gaseous As(SMe)3 by PBE0-D3(BJ) -> shortest As-S distance (centre to ligand) 2.235 Å, longest As-S distance (centre to ligand) 2.248 Å, intrinsic atomic orbital charge on the central As 0.41 e, Bader charge on the central As 0.84 e